Crystal  Case  Method  Remark  Outward surface dipole change per cell from before to after the step, with any gas-phase product removed [e Å]
Si(110) surface with each topmost Si atom bonded to one H atom  etch step (*Si)SiF3 + HF(g) + HF(g) → *SiH + HF(g) + SiF4(g) (HF breaking the last Si-Si back bond, with a second HF as the proton's relay; once the site has reacted with 2 HF), 1.25 nm² cell  r2SCAN+rVV10  may include the relief of strain in an etched pit  0.16